Calculated properties

a-InGaZnO4, O atom (neighbours Ga at 1.84 Å (which has 4 O), Zn at 2.04 Å (5 O), In at 2.13 Å (6 O)), defect-free, melt-quenched sample 8, broadened by 1 eV, energy scale aligned to the experimental peak of ZnO / r2SCAN with half a core hole (remark: such values missed their lab check; a learned potential made the glass) / O K-edge absorption onset at a cross section of 0.25 Mb 531.48 eV / centroid energy of the O K-edge absorption spectrum between 528 and 548 eV 538.88 eV / 1st peak energy in O K-XANES (of 2 peaks) 534.4 eV / energy of the 2nd of 2 peaks in the O K-edge XANES 537.7 eV
amorphous Ga2O3, O atom (neighbours Ga at 1.78 Å (which has 4 O), Ga at 1.78 Å (4 O); 3.63 Å from the defect) at an O vacancy (charge 0; the missing O was bonded to 3 Ga; nearest metals Ga at 1.3 Å, Ga at 1.7 Å, Ga at 2.4 Å, Ga at 3.3 Å and Ga at 3.7 Å), 1 eV broadening, energy scale calibrated to ZnO's measured peak / LAK with a full core hole on r2SCAN geometries (remark: such values missed their lab check; a learned potential made the glass) / O K-edge absorption onset at a cross section of 0.25 Mb 531.53 eV / centroid energy of the O K-edge absorption spectrum between 528 and 548 eV 538.66 eV / 1st peak energy in O K-XANES (of 4 peaks) 533.3 eV / energy of the 2nd of 4 peaks in the O K-edge XANES 535.7 eV / E_peak (O K-edge absorption, peak 3 of 4) 539.5 eV / energy of the 4th of 4 peaks in the oxygen K-edge X-ray absorption spectrum 543.6 eV